Computed values

LaMnAu2 [P4/mmm], +1% biaxial strain in the (001) plane by PBE → magnetic moment 1.0 Bohr magnetons per atom
NiCoRuHf [F-43m, no. 216] by r2SCAN → magnetic moment 0.7 Bohr magnetons per atom
LiSbCr4O8 [Imm2, no. 44] by r2SCAN → magnetic moment 0.0 Bohr magnetons per atom
VMoTe4 [P-6m2, no. 187] by r2SCAN → magnetic moment 0.2 Bohr magnetons per atom
sodium iron trifluoride [Cmcm, no. 63] by PBE+U → magnetic moment 0.8 Bohr magnetons per atom
Fe5Ni [R-3m], -0.8% biaxial strain in the (11-20) plane by PBE → magnetic moment 2.3 Bohr magnetons per atom
β-H2NiO2, under biaxial strain of +1.5% in the (0001) plane, other dimensions fixed by vdW-DF-C09 → magnetic moment 0.4 Bohr magnetons per atom
In4Pt4Eu [P6_3/mmc, no. 194] by PBE+U → magnetic moment 0.8 Bohr magnetons per atom
Ni2Co4FeMn [P3m1, no. 156], ε_biax = -1% in the (0001) plane by LDA → magnetic moment 1.0 Bohr magnetons per atom
ZnCo3C [Pm-3m, no. 221] by PBEsol → magnetic moment 0.2 Bohr magnetons per atom
rock salt manganese telluride [Fm-3m, no. 225] by PBE (remark: not the ground state) → magnetic moment 2.3 Bohr magnetons per atom
Fe4CoPt3 [I4/mmm], +2.4% biaxial strain in the (001) plane, other dimensions held by PBE → magnetic moment 1.8 Bohr magnetons per atom